Calculations on AgTcSc<sub>2</sub> (P4/mmm) with r2SCAN+rVV10 yield a density of 6.78 g/cm^3, an energy relative to the most stable decomposition products of -2 meV atom⁻¹, an energy of cohesion of 4.86 eV/atom and a total density of states (TDOS) at E<sub>F</sub> of 0.58 per eV per atom.
Calculations on Rb24Cd7SnI40 (I-4m2) with the Bethe-Salpeter equation (on r2SCAN's bands) yield a BSE binding energy of the lowest singlet exciton of 1.147 eV and an exciton singlet–triplet splitting of 819.7 meV.
With r2SCAN+rVV10, we obtain for the (010) surface of ZrSI (Cmcm) a surface energy per unit area of 0.1 J m⁻².
Calculations on orthorhombic NiSi (Pnma) with DFT (r2SCAN) yield a density of 6.06 g/cm^3, an energy relative to the most stable decomposition products of -29 meV atom⁻¹, an energy of cohesion of 5.12 eV/atom and a total density of states (TDOS) at E<sub>F</sub> of 0.25 per eV per atom. When it is measured, the density is 5.92 g/cm³.
With DFT (r2SCAN), we obtain for a neutral vacant N site in Zr<sub>8</sub>CN<sub>2</sub> (C2/m) (at the N-rich extreme) a defect formation energy of 4.2 eV.
Calculations on Al<sub>32</sub>Si<sub>16</sub>Te<sub>15</sub>Se (P-4) with HSEsol yield a magnetic moment of 0.0 μB per atom.
With DFT (r2SCAN), we obtain for YAlC (Cmcm) a magnetic moment of 0.0 μB per atom.
Calculations on the (130) surface of Ba2MgAsP (Cmc21) with DFT (r2SCAN) yield an ionization potential of 3.2 eV.
With DFT (LDA), we obtain for Al<sub>8</sub>PdSc<sub>2</sub> (P4/mmm) an E<sub>f</sub> of -0.5 eV/atom.
With hybrid DFT (HSE06), we obtain for SnZnP<sub>2</sub>O<sub>7</sub> (P-1) an E<sub>f</sub> of -2.0 eV/atom.
With r2SCAN+rVV10, we obtain for Al<sub>2</sub>SrTe<sub>4</sub>(100) surface (I422) an electron affinity χ from a semilocal functional of 3.93 eV and a VBM depth below vacuum (semi-local functional) of 5.70 eV.
Calculations on InRu<sub>6</sub>Co (P4/mmm) with DFT (r2SCAN) (remark: the magnetic order is undecided) yield a maximum local moment m<sub>max</sub> of 1.69 μB, a magnetization of 0.24 T and a magnitude of the spin polarization at the Fermi level of 6 %.
With DFT (r2SCAN), we obtain for Tl<sub>2</sub>MnTh<sub>6</sub> (P-62m) an E<sub>f</sub> of -0.1 eV/atom.
Calculations on inverse spinel SnMg<sub>2</sub>O<sub>4</sub> (Imma) with DFT (r2SCAN) yield an E<sub>f</sub> of -2.5 eV/atom.
Calculations on Mo<sub>3</sub>Nb<sub>8</sub>MnO<sub>32</sub>(100) surface (P1) with DFT (r2SCAN) (remark: may be polar) yield a surface energy per unit area of 0.9 J m⁻².
Calculations on InSc<sub>4</sub>S<sub>6</sub> (Cmcm) with r2SCAN+rVV10 yield a shear modulus μ of 38 GPa and an elastic modulus (E) of 91 GPa.
Calculations on a Si interstitial in CoCN<sub>2</sub> (P6<sub>3</sub>/mmc) with DFT (r2SCAN) (remark: with the framework broken) yield a binding energy (BE) of one additional Si atom of -1.55 eV.
Calculations on Hf<sub>12</sub>Sc<sub>4</sub>N<sub>15</sub>F (Im-3m) (ISPIN = 1) with DFT (r2SCAN) yield an E<sub>f</sub> of -2.0 eV/atom.
Calculations on CdAg<sub>2</sub>GeTe<sub>3</sub>Se (P1) with DFT (r2SCAN) yield a density of 5.82 g/cm^3, an energy relative to the most stable decomposition products of 9 meV atom⁻¹ and an energy of cohesion of 2.75 eV/atom.
With r2SCAN+rVV10, we obtain for NaLiZnTe2 (P3m1) a shear modulus μ of 17 GPa and an elastic modulus (E) of 42 GPa.
Calculations on Cd<sub>4</sub>Te<sub>3</sub>Se(110) surface (I-42m) with r2SCAN+rVV10 yield a VBM depth below vacuum (semi-local functional) of 5.63 eV and an electron affinity χ from a semilocal functional of 4.56 eV.
Calculations on Mn5ZnGa4 (P4/mmm) with DFT (r2SCAN) yield a bulk modulus B of 92 GPa.
With DFT (r2SCAN), we obtain for the CoSm2C (001) surface (Immm) a surface energy per unit area of 0.7 J m⁻².
With r2SCAN+rVV10, we obtain for NbHfO4 (I41md) a bulk modulus B of 233 GPa.
With DFT (r2SCAN), we obtain for Hf<sub>3</sub>S(010) surface (Cmcm) a surface energy per unit area of 1.4 J m⁻².
Calculations on the (0001) surface of La2N (R-3m) with DFT (r2SCAN) yield a surface energy per unit area of 0.6 J m⁻².
With DFT (r2SCAN), we obtain for Sc2CH2 (P-3m1) a bulk modulus B of 122 GPa.
With r2SCANh, we obtain for InSc<sub>3</sub>S<sub>6</sub> (R3) a computed minimum direct energy gap of 2.82 eV, a computed SOC-corrected band gap of 2.38 eV, a density of 3.43 g/cm^3 and an energy relative to the most stable decomposition products of 44 meV atom⁻¹.
With DFT (r2SCAN), we obtain for Pt<sub>5</sub>Mo (C2/m) a bulk modulus B of 285 GPa.
With DFT (r2SCAN), we obtain for Mg3Au2In (Pmc21) an E<sub>f</sub> of -0.5 eV/atom.
Calculations on the (131) surface of Mg2Rh3Si (Cmmm) with DFT (r2SCAN) yield a surface energy per unit area of 1.8 J m⁻².
With r2SCAN+rVV10, we obtain for Hf<sub>7</sub>Ca<sub>2</sub>O<sub>16</sub> (R-3) an E<sub>f</sub> of -3.8 eV/atom.